1. ScMoMn (space group Imma): DFT-r2SCAN total magnetic moment per atom 0.0 Bohr magnetons per atom
2. Cs₂TlNi₂F₇ (space group I4/mmm): r2SCAN+U total magnetic moment per atom 0.0 Bohr magnetons per atom
3. ScZrCoIr (space group F-43m): DFT-r2SCAN interband contribution to ε2 at 3 eV 16, interband contribution to ε2 at 5 eV 15
4. YTi3Fe8 (space group R3m): DFT-r2SCAN E_form -0.1 eV per atom
5. Ca₃Al₂P₄ (space group Pnnm): DFT-r2SCAN linear pressure coefficient of Eg -20.7 meV/GPa, theoretical hydrostatic deformation potential of the gap (dE_g/dlnV) 1.09 eV, theoretical direct-gap volume deformation potential aV 1.09 eV, bulk modulus −V(∂P/∂V) 52.5 GPa
6. Cr₄Rh₄Ir₅ (space group I4/m): DFT-r2SCAN density of electronic states at εF 0.71 per eV per atom
7. BaAu₂GaAl (space group P4/nmm): DFT-r2SCAN R at λ = 450 nm 64 %, R at λ = 550 nm 70 %, R at λ = 633 nm 73 %, R at λ = 650 nm 72 %
8. ZrAu4 (space group Pnma): DFT-r2SCAN bulk modulus B0 157 GPa
9. K3Ge(OH)S3·H2O (space group P-1): DFT-r2SCAN electron effective mass me* at 3° from c 0.41 m0, effective mass of electrons at an angle of 5° to the crystallographic b axis 0.47 m0, electron effective mass at 5° from the normal to the bc plane 0.58 m0
10. Ba₂Y₂Zn₈O₁₃ (space group Cm): r2SCAN shifted to the HSE06 gap index of refraction at 39° to the a-axis for a wavelength of 589 nm 1.94, nb(589 nm) 1.95, principal index of refraction at λ = 589 nm with vibration direction 38° from c 1.96
11. Sc₃Ag₂Zn (space group P-3m1): DFT-r2SCAN E_form -0.3 eV per atom
12. Sr₃Mg₂In₄ (space group C2/m): DFT-r2SCAN interband contribution to ε2 at 3 eV 10, interband contribution to ε2 at 5 eV 3.7